Computed values

## ordered Sn$_{0.5}$Ge$_{0.5}$ (#51)
RPBE+D3 results
DOS near E$_F$ (about ±0.4 eV): 0.103 states/eV per atom

## CoFe$_7$ (#229), Mn incorporated on the Co sublattice ($\mathrm{Mn_{Co}}$), 1 out of 4
PBEsol results
DOS near E$_F$ (about ±0.4 eV): 0.915 states/eV per atom
spin polarization near the Fermi level: 24.04 %
total spin moment per cell: 68.08 μ_B
maximum atom-resolved spin moment: 2.308 μ_B

## Al$_3$GaTi$_3$Zr (#6)
PBE results
DOS near E$_F$ (about ±0.4 eV): 0.828 states/eV per atom
mixing enthalpy with respect to Pmmm Ti$_4$GaAl$_3$ and Pmmm Zr$_4$GaAl$_3$: 19.29 meV atom⁻¹

## ZnNiSe$_2$ (#166), biaxially strained by -1.6% in the (0001) plane ({111} in cubic notation)
PBE results
DOS near E$_F$ (about ±0.4 eV): 0.606 states/eV per atom

## SrInAl₂Sb (P3m1, trigonal)
PBEsol results
DOS near E$_F$ (about ±0.4 eV): 0.319 states/eV per atom

## TaSiC$_2$ (#186), N incorporated on the C sublattice ($\mathrm{N_{C}}$) (next to 3 Si and 1 Ta), 25% N-doped
LDA results
DOS near E$_F$ (about ±0.4 eV): 0.488 states/eV per atom

## NiFeMn (#107), neutral Mn vacancy ($\mathrm{V_{Mn}}$), 54-atom supercell
PBE results
DOS near E$_F$ (about ±0.4 eV): 1.131 states/eV per atom
spin polarization near the Fermi level: 2.26 %
maximum atom-resolved spin moment: 2.878 μ_B

## Mo$_2$Ti$_2$CN (#119), neutral Mo self-interstitial ($\mathrm{Mo_{i}}$), 30-atom supercell
PBE results
DOS near E$_F$ (about ±0.4 eV): 0.604 states/eV per atom

## ThGeSe (#139)
LAK results
remark: doubtful
DOS near E$_F$ (about ±0.4 eV): 0.155 states/eV per atom

## Si$_2$CGe (#156), Sn incorporated on the Ge sublattice ($\mathrm{Sn_{Ge}}$), 1 out of 9
PBEsol results
DOS near E$_F$ (about ±0.4 eV): 0.277 states/eV per atom

## In3GaAs2Sb2 (Pm), neutral Cu interstitial, 32-atom cell
LDA results
DOS near E$_F$ (about ±0.4 eV): 0.383 states/eV per atom

## PtPdSi2 (Pmn21)
RPBE results
DOS near E$_F$ (about ±0.4 eV): 0.253 states/eV per atom

## Nb2SSe3 (P-6m2), neutral Se vacancy (site 2 of 3), 36-atom cell
optB88-vdW results
remark: doubtful
DOS near E$_F$ (about ±0.4 eV): 0.699 states/eV per atom

## Sn$_2$TiS$_3$Se$_3$ (#156)
r2SCAN+D3(BJ) results
DOS near E$_F$ (about ±0.4 eV): 0.102 states/eV per atom

## ordered Ge$_{0.75}$Sn$_{0.25}$ (#115), Al incorporated on the Ge sublattice ($\mathrm{Al_{Ge}}$) (next to 4 Ge), 16.7% Al-doped
LDA results
DOS near E$_F$ (about ±0.4 eV): 0.343 states/eV per atom

## Al$_2$Ru$_4$NbTi (#166)
PBE results
DOS near E$_F$ (about ±0.4 eV): 0.469 states/eV per atom

## WO$_2$ (#63)
PBE results
DOS near E$_F$ (about ±0.4 eV): 0.792 states/eV per atom

## 1H-AlCaSi (#187), Sn incorporated on the Si sublattice ($\mathrm{Sn_{Si}}$), 1 out of 8
r2SCAN results
DOS near E$_F$ (about ±0.4 eV): 0.327 states/eV per atom

## NbW2MoSe8 (Pmm2), neutral Se vacancy (next to 2 Nb and 1 W), 24-atom cell
PBEsol results
DOS near E$_F$ (about ±0.4 eV): 0.195 states/eV per atom

## face-centered cubic Pt
rev-vdW-DF2 results
remark: doubtful
DOS near E$_F$ (about ±0.4 eV): 1.542 states/eV per atom

## AlGaNAs (#156)
RPBE results
DOS near E$_F$ (about ±0.4 eV): 0.084 states/eV per atom

## NbWS3Te (P3m1), neutral Te vacancy, under +0.8% of biaxial strain in the (0001) plane (on the ordered crystal's own axes), 24-atom cell
rev-vdW-DF2 results
remark: doubtful
DOS near E$_F$ (about ±0.4 eV): 0.453 states/eV per atom

## Ti$_5$NbHf$_2$Si$_8$ (#25)
r2SCAN+rVV10 results
DOS near E$_F$ (about ±0.4 eV): 0.515 states/eV per atom

## BiMgLi$_2$ (#123), In incorporated on the Bi sublattice ($\mathrm{In_{Bi}}$), 1 out of 8
r2SCAN+rVV10 results
remark: doubtful
DOS near E$_F$ (about ±0.4 eV): 0.276 states/eV per atom

## BaFe2Al9 (P6/mmm), Mn substituting for Fe, 1 in 4
PBEsol results
DOS near E$_F$ (about ±0.4 eV): 0.588 states/eV per atom
spin polarization near the Fermi level: -13.30 %
total spin moment per cell: 1.728 μ_B
maximum atom-resolved spin moment: 1.080 μ_B

## BaCaAl7Ga (P2)
LDA results
DOS near E$_F$ (about ±0.4 eV): 0.290 states/eV per atom

## BeGeAs$_2$ (#160), Se incorporated on the As sublattice ($\mathrm{Se_{As}}$) (next to 1 Be and 3 Ge), 1 out of 14
PBE+D3 results
DOS near E$_F$ (about ±0.4 eV): 0.120 states/eV per atom

## CsCl-type LiHg (Pm-3m), neutral Hg vacancy, 32-atom cell
LDA results
DOS near E$_F$ (about ±0.4 eV): 0.314 states/eV per atom

## MAX-phase InZr$_2$N, Zn incorporated on the In sublattice ($\mathrm{Zn_{In}}$), 1 out of 8
PBEsol results
DOS near E$_F$ (about ±0.4 eV): 0.389 states/eV per atom

## NbWAlC (P63mc)
PBE results
DOS near E$_F$ (about ±0.4 eV): 0.444 states/eV per atom

## Al$_3$Ni$_5$ (#65), Cu incorporated on the Ni sublattice ($\mathrm{Cu_{Ni}}$) (next to 6 Al and 7 Ni), doped with 5% copper and biaxially strained by -2% in the (001) plane (tetragonal {110})
revTPSS results
DOS near E$_F$ (about ±0.4 eV): 0.466 states/eV per atom

## Zr2SnMoTe8 (P2/m)
r2SCAN results
remark: not the ground state
DOS near E$_F$ (about ±0.4 eV): 0.409 states/eV per atom
spin polarization near the Fermi level: 17.45 %
maximum atom-resolved spin moment: 1.369 μ_B